Simulation summary

Calculations on Zr substituting for W (next to 8 W) in V3W5 (Im-3m) (1 in 20) with r2SCAN-L yield a density of states within about 0.4 eV of the Fermi energy of 0.766 states/eV per atom.